r²SCAN + Landauer transport predicts that N solutes at the asymmetric Σ75 52.2° (3 -4 0)/(2 -11 10) interface in fcc Cu (lowest arrangement found, 2.09 solute atoms per nm²) (remark: this method missed its lab check on pure metals' clean boundaries) has an increase in resistance-area product over the clean boundary of 0.212 fΩ m², a RA product of 0.408 fΩ m², a mean reflection coefficient for electrons of 32.3 % and a Landauer G/A of 0.7911 ×10¹⁵ S/m².
r²SCAN + Landauer transport predicts that hcp Ru asymmetric 22° GB (10 -9 -1 7)/(5 -11 6 7) with interstitial C (site no. 53 of 101 in order of increasing energy from a machine-learning potential, 0.84 solutes per nm²) (remark: this method missed its lab check on pure metals' clean boundaries) has an increase in resistance-area product over the clean boundary of 0.041 fΩ m², a RA product of 0.703 fΩ m², a R̄ (incident from (10 -9 -1 7) grain) of 52.2 %, a R̄ (incident from (5 -11 6 7) grain) of 53.3 % and a Landauer G/A of 0.7505 ×10¹⁵ S/m².
LAK + Landauer transport gives interstitial C at the Σ = 51 asymmetric grain boundary (1 -4 0)/(-10 -2 7) (48.9°) in bcc-Mo (site no. 2 of 123 in order of increasing energy from a machine-learning potential, 0.81 solutes per nm²) (remark: the same calculation in r2SCAN missed its lab check on pure metals' clean boundaries) an increase in resistance-area product over the clean boundary of -0.030 fΩ m², a RA product of 1.04 fΩ m², a R̄ (incident from (1 -4 0) grain) of 55.8 %, a R̄ (incident from (-10 -2 7) grain) of 53.7 % and a Landauer G/A of 0.5285 ×10¹⁵ S/m².
LAK + Landauer transport predicts that S substituting for Cu at the (211) twin boundary in θ-CuAl2 (1.36 at/nm² of solute) (remark: the same calculation in r2SCAN missed its lab check on pure metals' clean boundaries; may include another fault beside the boundary; may not be converged) has an increase in resistance-area product over the clean boundary of 0.201 fΩ m², a RA product of 1.15 fΩ m², a mean reflection coefficient for electrons of 51.7 % and a Landauer G/A of 0.4505 ×10¹⁵ S/m².
PBEsol+SOC + Landauer transport gives Mo segregated at the fcc Ir Σ5 (310)[001] symmetric tilt GB (occupying Ir lattice sites, 4.28 solutes per nm²) (remark: the same calculation in r2SCAN missed its lab check on pure metals' clean boundaries; may not be converged) an increase in resistance-area product over the clean boundary of 0.17 fΩ m², a RA product of 0.996 fΩ m², a mean reflection coefficient for electrons of 66.0 % and a Landauer G/A of 0.6627 ×10¹⁵ S/m².
r²SCAN + Landauer transport predicts that Co substituting for Ru at the Σ3 (111)[1-10] symmetric tilt grain boundary in CsCl-type RuAl (3.24 at/nm² of solute) (remark: this method missed its lab check on pure metals' clean boundaries; the functionals differ widely on the added resistance; what a magnetic solute adds depends strongly on the functional; the functionals differ on the solute's moment; may not be converged) has an increase in resistance-area product over the clean boundary of 0.070 fΩ m², a RA product of 1.58 fΩ m², a mean reflection coefficient for electrons of 68.6 % and a Landauer G/A of 0.4352 ×10¹⁵ S/m².
r²SCAN + Landauer transport gives interstitial C at the Σ3 (112)[1-10] symmetric tilt grain boundary in CsCl-type NiAl (2.49 solute atoms per nm²) (remark: this method missed its lab check on pure metals' clean boundaries) an increase in resistance-area product over the clean boundary of 0.22 fΩ m², a RA product of 0.510 fΩ m², a mean reflection coefficient for electrons of 34.8 % and a Landauer G/A of 0.6823 ×10¹⁵ S/m².
PBEsol+SOC + Landauer transport predicts that Al substituting for Ir at the asymmetric 52.2° grain boundary (3 -4 0)/(2 -11 10) (Σ75) in CsCl-type IrAl (lowest arrangement found, 5.95 antisite atoms per nm²) (remark: the same calculation in r2SCAN missed its lab check on pure metals' clean boundaries; includes any change in the boundary's own structure; a lower structure may exist; may not be converged) has an increase in resistance-area product over the clean boundary of 3.64 fΩ m².
PBEsol + Landauer transport predicts that Ta substituting for Si at the Σ11 (113)[1-10] symmetric tilt grain boundary in fluorite CoSi2 (2.13 at/nm² of solute) (remark: the same calculation in r2SCAN missed its lab check on pure metals' clean boundaries; may not be converged) has an increase in resistance-area product over the clean boundary of 1.24 fΩ m², a RA product of 3.11 fΩ m², a mean reflection coefficient for electrons of 71.6 % and a Landauer G/A of 0.2303 ×10¹⁵ S/m².
PBEsol + Landauer transport gives Cl solutes at the asymmetric Σ75 52.2° (3 -4 0)/(2 -11 10) interface in fcc Rh (lowest arrangement found, 3.69 solute atoms per nm²) (remark: the same calculation in r2SCAN missed its lab check on pure metals' clean boundaries; the solute changed the boundary's structure) an increase in resistance-area product over the clean boundary of 0.087 fΩ m², a RA product of 0.510 fΩ m², a R̄ (incident from (3 -4 0) grain) of 54.4 %, a R̄ (incident from (2 -11 10) grain) of 53.9 % and a Landauer G/A of 1.061 ×10¹⁵ S/m².
LAK + Landauer transport predicts that O (interstitial) at the C54-TiSi2 (113) twin GB (areal solute density 1.4 atoms/nm², lattice parameters ordered a < b < c) (remark: the same calculation in r2SCAN missed its lab check on pure metals' clean boundaries; may not be converged) has an increase in resistance-area product over the clean boundary of 0.25 fΩ m², a RA product of 1.91 fΩ m², a mean reflection coefficient for electrons of 53.5 % and a Landauer G/A of 0.2808 ×10¹⁵ S/m².